K3Cu3P2 (Cmcm) was studied in r²SCAN+rVV10, where its mass density equals 3.34 g/cc, its energy above the lowest-energy combination of other phases equals 30 meV/atom and its crystal binding energy relative to isolated atoms equals 3.15 eV per atom.